amorphous In-Ga-Zn oxide (In:Ga:Zn = 2:1:3), O atom (neighbours In at 2.11 Å (which has 5 O), In at 2.17 Å (6 O), In at 2.17 Å (6 O), In at 2.22 Å (6 O)), defect-free, quenched sample 7, 1 eV broadening, energy scale calibrated to ZnO's measured peak by LAK with a full core hole on r2SCAN geometries (remark: such values missed their lab check; a learned potential made the glass) -> rising-edge energy at 0.25 Mb in the O K-edge absorption spectrum 531.68 eV, centre of gravity of the oxygen K-edge X-ray absorption spectrum over 528–548 eV 538.37 eV, oxygen K-edge absorption peak energy (1st of 3 peaks) 533.4 eV, photon energy of O K-edge absorption peak 2 of 3 536.2 eV, O K-edge XANES peak position (peak 3 of 3) 539.1 eV
AlClF surface species on a NiAl(100) slab with aluminum termination by rev-vdW-DF2 -> shortest Al-Al bond length at the adsorbate/surface interface 2.69 Å, d(F_ads–Al_surf), shortest 1.83 Å, Al–Cl bond length in the adsorbate 2.12 Å, Al–F bond length in the adsorbate 1.88 Å
bare GaAs(110), N atom (bonded to 3 H, and to Ga of the surface) of intact adsorbed NH3, coverage 0.74 per nm² by PBEsol ΔSCF on r2SCAN+rVV10 geometries (remark: its lab check passed, but had no case like this) -> BE(N 1s) relative to E$_{vac}$ of the surface prior to adsorption (single-line experimental calibration) 405.26 eV
adsorbed AlH(CH$_3$)$_2$ → adsorbed Al(CH$_3$)$_2$ + adsorbed H on Al/Sc-terminated Al$_3$Sc(111) bearing 2.5 acac ligands per nm², 2.03 nm² cell, acac: acetylacetonate by RPBE//rev-vdW-DF2 (remark: the layer rearranges into a higher form than its reference, and a lower one may exist; the clean surface was searched harder than the layer; it binds differently on the clean surface; the clean surface's cell may differ in width; the top lies below the separated reactants or products) -> transition-state destabilisation relative to the clean surface, both energies referenced to the gas (positive = less stable) -0.14 eV
all-amorphous HfO$_2$-on-InGaZnO$_4$ stack, O atom (bonded to 2 Zn at 1.90 Å and 1 In at 2.01 Å; 2.5 Å from the defect's centre; 0.3 Å into the amorphous InGaZnO4 from the interface) at an O vacancy (charge 0; 2.4 Å into the amorphous InGaZnO4 from the interface) in a stack by r2SCAN ΔSCF on HSE06 geometries (remark: atoms' shifts narrowly missed their lab check; one small model of the interface; includes a wider rearrangement of the stack; atoms move off their sites) -> defect-induced shift in the O 1s binding energy of the same atom 0.25 eV
isolated Fe atom on TiN(111) precovered with 1 ML of NH at the next-layer N positions, unreacted on the surface by r2SCAN+rVV10 (remark: this method missed its lab check; rests on an intact structure that is metastable against reacting with the surface; an idealized termination) -> adatom binding energy E$_b$, free-atom reference (positive = bound) 2.87 eV
gaseous BMe3(NHMe2), name: (dimethylamine)trimethylboron by PBE0-D3(BJ)//ωB97X-D3(BJ) (remark: not checked against measurements) -> first vertical ionization energy 9.16 eV, adiabatic ionisation potential (AIP) 8.06 eV
amorphous indium zinc oxide with an atomic In:Zn ratio of 1:1, Zn atom (bonded to 4 O; 2.30 Å from the defect) at interstitial H (charge -1; as a hydroxyl; nearest metals Zn at 2.3 Å, In at 2.5 Å, Zn at 2.5 Å, Zn at 2.7 Å and In at 3.0 Å) by DFT-r2SCAN (remark: not checked against measurements; a learned potential made the glass; it may ionize in a larger cell; metals trap two of the electrons, and in HSE06 such forms are almost never as stable as charge +1; includes a lasting rearrangement of the glass; without the cell's charged background, about 0.2 eV higher per unit of positive charge; with the core hole its sign may differ) -> initial-state Zn 1s core-level binding energy shift relative to the Zn average in the defect-free film 0.19 eV, Zn 1s binding energy shift in the initial-state approximation, relative to the same atom without the defect 0.17 eV
beta-gallia [C2/m, No. 12], iron substitutional on gallium next to a zinc substitutional on gallium, charge +2, spin 3, on the Ga site with 4 O at a mean 1.84 Å and the Ga site with 6 O at a mean 2.00 Å, about C1 symmetry, nucleus: Zn with 4 O at 1.89 to 2.00 Å, part of the defect, 3.3 Å from the atom with the most spin by r2SCAN on HSE06 geometries (remark: the ground state is unsure; the isotropic part lacks core polarization) -> ⁶⁷Zn isotropic hyperfine interaction A$_{iso}$ -1.86 MHz, axial hyperfine parameter b(⁶⁷Zn) (where A∥ = a + 2b) 0.48 MHz
h-boron nitride, nitrogen-on-boron antisite defect next to the hydrogen interstitial, at the measured lattice, charge 0, spin 1/2, about Cs symmetry, nucleus: N with 2 N at 1.40 Å, part of the defect and with the most spin by DFT-HSE06 -> site-projected net spin of p character (PAW sphere) 0.490 electrons
the reaction Ru(CH2CHCHCH2)(PhEt)* → Ru(cyclo[C(CH2CH2)CHCHCHCHCH])(CH2CHCHCH2)* + H* on Ru(10-15) precovered with 5.9 CO per nm², 1.69 nm² cell, PhEt: ethylbenzene by rev-vdW-DF2 (remark: this method missed its lab check on clean surfaces' barriers; any barrier to entering the layer is left out) -> energy of the activated complex relative to the reactant in the gas phase -2.90 eV
a bilayer of GaSe-type GaInSe2 (Se-In-Ga-Se from the bottom) on GaSe-type GaInSe2 (Se-Ga-In-Se from the bottom) sliding from AbbA BccB to AbbA CaaC stacking, sites lettered from the bottom, anions in capitals by DFT (LDA) (remark: not checked against measurements) -> shear domain wall energy γ$_{DW}$ from the Frenkel-Kontorova model 0.655 eV/nm, E$_{DW}$ (tensile wall, FK model) 1.079 eV/nm, width of a tensile domain wall in the Frenkel–Kontorova model 6.33 nm
4-layer WS$_2$ slab with the stacking sequence AbA-BaB-AbA-BaB, atomic planes listed from the bottom, A/B/C for anions and a/b/c for cations by rev-vdW-DF2 (remark: not checked against measurements; this method probably binds layers somewhat too strongly) -> interlayer E$_{bind}$ (per interface) 22.83 meV/Å^2
InGaZnO$_4$ (indium gallium zinc oxide) [P2/m, No. 10], fluorine substitutional on oxygen next to a lithium substitutional on zinc, ordered cation arrangement, O site bonded to 3 In and 1 Zn at 2.12 Å on average, net magnetization 2 μB (q = +2), 1 μB (q = +1) by DFT-HSE06 (remark: one charge would lose its carrier to a band; from an extrapolated curve; such barriers missed their lab check, and real ones can be far lower) -> classical electron trapping barrier from configuration-coordinate potential energy curves, defect charge +2 before capture 0.73 eV, activation barrier for capture of an electron at charge +2, Marcus model 1.02 eV, classical hole trapping barrier from configuration-coordinate potential energy curves, defect charge +1 before capture 0.30 eV, nonradiative hole capture barrier in the Marcus approximation, charge state +1 before capture 0.30 eV
amorphous indium zinc oxide with an atomic In:Zn ratio of 1:2, O atom (bonded to 4 Zn at 1.93 to 2.00 Å), pristine, quenched model 6 by r2SCAN with semicore states (remark: such values missed their lab check; a learned potential made the glass) -> ¹⁷O QCC (C_Q) 2.43 MHz
β-Si$_3$N$_4$(0001) with NH$_2$ and NH coverages of 6.0 and 6.0 nm⁻², band of the symmetric N-H stretch of weakly hydrogen-bonded NH2 bonded to Hf and Si (one mode per cell) at the reacting site after the step N-H* + HfCl4 → N-HfCl3* + HCl, slab model with a cell area of 1.5 nm² by rev-vdW-DF2 (remark: not checked against measurements; the product may have lower forms) -> IR band intensity per simulation cell (electric field along the surface normal) 0.2 km/mol
AlN (aluminium nitride), gallium substitutional on aluminum next to a nitrogen self-interstitial, charge +1, spin 1, about Cs symmetry, nucleus: Ga with 4 N at 1.89 to 1.96 Å, part of the defect, 1.96 Å from the atom with the most spin by DD-PBE0 on HSE06 geometries (remark: the isotropic part lacks core polarization) -> gallium-69 contact hyperfine constant 44.3 MHz, b(⁶⁹Ga) (axial hf term, A∥ = a + 2b) 11.1 MHz
reaction Ir(MeCp)(chd)* → Ir(MeCp)* + chd* on Ir(211) precovered with 7.7 O per nm², 1.82 nm² cell, chd: 1,3-cyclohexadiene by harmonic transition-state theory on rev-vdW-DF2 (remark: this method missed its lab check on clean surfaces' barriers; an adsorbate's ring lies on the surface, and has nearly left its metal; an adsorbed state may be short-lived; the barrier may be far too high, as the path may not begin at the reactant's lowest pose; DFT didn't follow the whole path; may be too fast, as any rise to the separated fragments isn't counted) -> log10(k$_1$/s⁻¹), forward step, T = 200 °C 3.6, log10(k$_1$/s⁻¹), forward step, T = 300 °C 5.5, log10(k$_1$/s⁻¹), forward step, T = 400 °C 6.8
monoclinic zirconium oxide, calcium substitutional on zirconium next to a vacancy on the oxygen sublattice, charge +1, spin 1/2, on the O site with 3 Zr at a mean 2.09 Å, about C1 symmetry, nucleus: O with 3 Zr at 2.03 to 2.17 Å, 2.96 Å from the atom with the most spin by DFT-HSE06 (remark: this charge is never the stable one) -> smallest-magnitude principal value of the ¹⁷O hyperfine tensor 0.54 MHz, intermediate-magnitude principal value of the ¹⁷O hyperfine tensor 0.91 MHz, ¹⁷O A-tensor eigenvalue of largest magnitude -10.2 MHz, core-polarisation term of the isotropic ¹⁷O HFCC 2.96 MHz
1st TS for Zr-O cleavage with HF$_2$⁻(aq) as the etching species and the Zr(OH)$_3$-OZr(OH)$_3$ cluster standing in for ZrO$_2$, 2 further explicit waters, etchant at 1 mol/L, a path on which the metal first binds the new group; at this point: Zr-F forms by ωB97M-V/SMD//B3LYP-D4 -> WBI of the Zr–O bond to the leaving group 0.94, IAO partial charge of the central Zr 1.81 e, IAO charge on the leaving O -0.82 e, Wiberg index of the developing Zr···F bond 0.05
bare h-La$_2$O$_3$(0001), C atom (bonded to 2 O and C, and to O and La of the surface) of intact adsorbed acetic acid, surface concentration Γ = 0.83 nm⁻² by r2SCAN ΔSCF on r2SCAN+rVV10 geometries (remark: not checked against measurements; at best metastable, as a reacted form is lower) -> initial-state contribution to the C 1s core-level shift relative to C bonded to 2 O and C in gas-phase AcOH -0.04 eV
an extra Be atom in porous organosilicate glass (SiCOH) with two methyl groups to three Si, charge 0, mean over cells by DFT-r2SCAN (remark: not checked against measurements; the glass is a bond-switching model; a saddle is unconfirmed; a lower path may be missing) -> diffusion barrier for 10 Å of travel starting at the global-minimum site 2.88 eV
α-cristobalite SiO2(101) with 4.9 single silanols per nm², O atom (in C9H17N2O3Zr; bonded to 2 O) of the adsorbed product of the step O-Zr(C5H5)(NMe2)2* + O3 → O-Zr(C5H5)(NMe2)(NMeCH2-OOOH)* (earlier: ZrCp(NMe2)3 binds at O-H and loses NMe2 as HNMe2), coverage 0.61 per nm² by r2SCAN on r2SCAN+rVV10 geometries (remark: the product may have lower forms; less sure, as electrons probably drifted into a level that the hole pulls down) -> number of electrons gained by the adsorbate on core-hole formation from Bader analysis, which overestimates the charge transfer 0.09
amorphous indium zinc oxide with an atomic In:Zn ratio of 5:1, In atom (bonded to 5 O; 3.64 Å from the defect) at an O vacancy (charge +2; the missing O was bonded to 4 In; nearest metals In at 2.4 Å, In at 2.4 Å, In at 2.6 Å, In at 2.7 Å and In at 3.6 Å) by DFT-r2SCAN (remark: such values missed their lab check, which had only other elements; a learned potential made the glass) -> nuclear quadrupole interaction constant C_Q(¹¹⁵In) -325 MHz, EFG asymmetry parameter η 0.16